cyclo[CCH(O)CHCH$_{2}$CHCH]* on Ir(211); rev-vdW-DF2; shortest O–Ir bond length between adsorbate and surface: 2.08 angstrom; shortest C–Ir bond length between adsorbate and surface: 2.08 angstrom; O–C bond length in the adsorbate: 1.44 angstrom; longest intra-adsorbate C-C bond length: 1.53 angstrom